DFT results

CsPrS2 (cesium praseodymium sulfide) (space group R-3m, rhombohedral) by a thermal average over PBEsol's bands (fitted to HSE06's) → electrons' conductivity mass on HSE06's bands 0.518 mₑ, holes' conductivity mass on HSE06's bands 1.097 mₑ
ordered Sn0.5Ge0.5Br4 (space group F-43m, cubic), carriers: electrons by a thermal average over PBEsol's bands (fitted to HSE06's) → electrons' conductivity mass on HSE06's bands 0.408 mₑ
ordered In1.5Al0.5O3 (space group R-3, rhombohedral), carriers: electrons by a thermal average over PBEsol's bands (fitted to HSE06's) → electrons' conductivity mass on HSE06's bands 0.268 mₑ
Zn2AsN3 (space group Cmc21, orthorhombic), carriers: electrons by a thermal average over PBEsol's bands (fitted to HSE06's) → electrons' conductivity mass on HSE06's bands 0.235 mₑ
BeP2 (space group P21/c), carriers: electrons by a thermal average over PBEsol's bands (fitted to HSE06's) → electrons' conductivity mass on HSE06's bands 0.493 mₑ
Cd2MgPrCsS5 (space group P3m1, trigonal), carriers: electrons by a thermal average over PBEsol's bands (fitted to HSE06's) → electrons' conductivity mass on HSE06's bands 0.330 mₑ
BaMg2Sb2 (space group P-3m1), carriers: electrons by a thermal average over PBEsol's bands (fitted to HSE06's) → electrons' conductivity mass on HSE06's bands 0.344 mₑ
ZnPtS2 (zinc platinum sulfide) (space group P42/mmc, tetragonal), carriers: both by a thermal average over PBEsol's bands (fitted to HSE06's) → electrons' conductivity mass on HSE06's bands 0.365 mₑ
LiNbO3-type ZnSnO3 (space group R3c), carriers: electrons by a thermal average over PBEsol's bands (fitted to HSE06's) → electrons' conductivity mass on HSE06's bands 0.245 mₑ
HgMgSi2P4 (space group I-4, tetragonal), carriers: both by a thermal average over PBEsol's bands (fitted to HSE06's, with spin-orbit coupling) → electrons' conductivity mass on HSE06's bands 0.410 mₑ, holes' conductivity mass on HSE06's bands 0.822 mₑ
chalcopyrite copper aluminium disulphide, carriers: electrons by a thermal average over PBEsol's bands (fitted to HSE06's) → electrons' conductivity mass on HSE06's bands 0.276 mₑ
ZnCdPrKS4 (space group P3m1, trigonal), carriers: electrons by a thermal average over PBEsol's bands (fitted to HSE06's) → electrons' conductivity mass on HSE06's bands 0.587 mₑ
pyrite-type germanium oxide, carriers: electrons by a thermal average over PBEsol's bands (fitted to HSE06's) → electrons' conductivity mass on HSE06's bands 0.226 mₑ
SiBCP (space group P3m1, trigonal), carriers: electrons by a thermal average over PBEsol's bands (fitted to HSE06's) → electrons' conductivity mass on HSE06's bands 0.355 mₑ
Cu2GaAlSe4 (copper gallium aluminum selenide) (space group I-4, tetragonal), carriers: electrons by a thermal average over PBEsol's bands (fitted to HSE06's) → electrons' conductivity mass on HSE06's bands 0.156 mₑ
MgSb (magnesium antimonide) (space group Pbca, orthorhombic), carriers: electrons by a thermal average over PBEsol's bands (fitted to HSE06's) → electrons' conductivity mass on HSE06's bands 0.346 mₑ